Computed values

formula  symmetry  theory  remark  result
VRu$_2$Ga  Fm-3m  vdW-DF-cx  -  calculated E$_g$ 0.00 eV
BaInSiF  P4/nmm  hybrid DFT (HSE06)  doubtful: it includes the strain energy of another functional's geometry  E$_{form}$ -1.63 eV/atom